With r2SCAN+rVV10, we obtain for a surface O atom (bonded to 2 Hf, and to Ta of the adsorbate; 0.1 Å below the adsorbate-free surface's top heavy atom) beside the adsorbed product of the step O-H* + Ta(NMe2)5 → O-Ta(NMe2)4* + HNMe2 on hydroxylated monoclinic HfO2(001), with 7.6 bridging OH per nm² (coverage 0.95 per nm²) (remark: the product may have lower forms) an O-Hf bond distance of 2.06 Å and a r(O_surf–Ta_ads) of 2.05 Å.